{"compound": "low-cristobalite SiO2(101) (single-silanol coverage: 4.9 nm⁻²)", "system": "band of the rock of CH3 bonded to Si (the 3rd highest in wavenumber of 3 such; one mode per cell) at the reacting site before the step O-SiMe3* + MgCp2 → O-Mg(C5H5)* + Si(C5H5)Me3 (earlier: SiMe3(NMe2) binds at O-H and loses NMe2 as HNMe2), computational cell 1.6 nm² in area", "method": "rev-vdW-DF2", "remark": "not checked against measurements; less sure, as it couples to atoms that were held", "integrated IR absorption intensity per cell, polarised along the surface normal [km/mol]": 0.0}